Task: estimate the r2SCAN+U, with HSE06's ε∞ result for LiCr(TeO3)2 [P3].
Answer: largest longitudinal piezoelectric voltage coefficient 203.0 mV m/N, largest coupling of a longitudinal thickness vibration 26.4 %, largest coupling of a shear thickness vibration 35.7 % and largest harvesting figure e31,f²/ε 11.9 GPa

Task: estimate the r2SCAN+U, with HSE06's ε∞ result for MgNiP2O7 [P1].
Answer: largest longitudinal piezoelectric voltage coefficient 108.2 mV m/N